HSE12s run on Mo2CrRuN4 (P-3m1), P-3m1 order with 9% unlike pairs (remark: doubtful: it includes the strain energy of another functional's geometry) finished: configurational energy relative to the ordered P3̄m1 structure containing 18% unlike pairs = 202.2 meV per atom